Calculated properties

[HSE06 hybrid DFT] wurtzite GaN in P63mc, Be on Ga's site next to Fe on Ga's site, charge 0, spin 3, about C1 symmetry, nucleus: Be with 3 N at 1.71 to 1.72 Å, part of the defect, 3.16 Å from the atom with the most spin (remark: a state with opposed spins is lower; not HSE06's ground state): A_iso(⁹Be) = -0.35 MHz, dipolar hyperfine coupling constant T of ⁹Be (A∥ = a_iso + 2T) = -0.25 MHz, beryllium-9 nuclear quadrupole coupling constant (NQCC) = 2.09 MHz, asymmetry parameter of the electric-field-gradient (EFG) tensor = 0.02, Voronoi atomic spin population ρ = 0.020 electrons, s-orbital spin population in the atom's PAW sphere = 0.001 electrons
[HSE06 hybrid DFT] 4H-silicon carbide, complex formed by a Be atom occupying a Si lattice site and an As atom occupying a Si lattice site (BeSi–AsSi), 4H polytype, charge 0, spin 1/2, on the hexagonal site of Si and the quasi-cubic site of Si, about C1 symmetry, nucleus: Be with 3 C at 1.81 to 1.84 Å, part of the defect, 2.26 Å from the atom with the most spin: A_iso(⁹Be) = 3.01 MHz, dipolar hyperfine coupling constant T of ⁹Be (A∥ = a_iso + 2T) = -1.56 MHz, beryllium-9 nuclear quadrupole coupling constant (NQCC) = 1.65 MHz, asymmetry parameter of the electric-field-gradient (EFG) tensor = 0.15, Voronoi atomic spin population ρ = 0.059 electrons, s-orbital spin population in the atom's PAW sphere = -0.002 electrons
[PBEsol on HSE06 geometries] C in Fd-3m, Be on C's site next to Mg on C's site, charge +1, spin 1/2, about Cs symmetry, nucleus: Be with 6 C at 1.64 to 1.88 Å and 1 Mg at 1.91 Å, part of the defect, 3.51 Å from the atom with the most spin: A_iso(⁹Be) = 0.37 MHz, dipolar hyperfine coupling constant T of ⁹Be (A∥ = a_iso + 2T) = 0.29 MHz, beryllium-9 nuclear quadrupole coupling constant (NQCC) = 1.60 MHz, Voronoi atomic spin population ρ = 0.004 electrons
[HSE06 hybrid DFT] w-aluminum nitride, complex formed by a Be atom occupying an Al lattice site and a B atom occupying an Al lattice site (BeAl–BAl), charge 0, spin 1/2, about C1 symmetry, nucleus: Be with 3 N at 1.70 to 1.71 Å, part of the defect, 2.74 Å from the atom with the most spin: A_iso(⁹Be) = 1.10 MHz, dipolar hyperfine coupling constant T of ⁹Be (A∥ = a_iso + 2T) = -0.53 MHz, beryllium-9 nuclear quadrupole coupling constant (NQCC) = 2.13 MHz, asymmetry parameter of the electric-field-gradient (EFG) tensor = 0.03, Voronoi atomic spin population ρ = 0.008 electrons, s-orbital spin population in the atom's PAW sphere = -0.001 electrons